Simulation summary

formula  space group  method  result
lanthanum nickel silicide (LaNi$_2$Si$_2$)  I4/mmm, no. 139  r2SCAN meta-GGA  density 6.37 g/cm³; cohesive energy 5.29 eV/atom; states at Fermi level 0.71 per eV per atom
KCa2ScO4  Cmmm  r²SCAN+rVV10  density 3.50 g/cm³; energy above competing phases 29 meV/atom; cohesive energy 5.77 eV/atom
actinium boride (AcB$_6$)  Pm$\bar{3}$m, no. 221  r2SCAN meta-GGA  density 6.53 g/cm³; energy above competing phases -264 meV/atom; cohesive energy 6.42 eV/atom; states at Fermi level 0.10 per eV per atom
3R-ScAgO$_2$  -  r²SCAN+rVV10  density 5.63 g/cm³; energy above competing phases -24 meV/atom; cohesive energy 5.80 eV/atom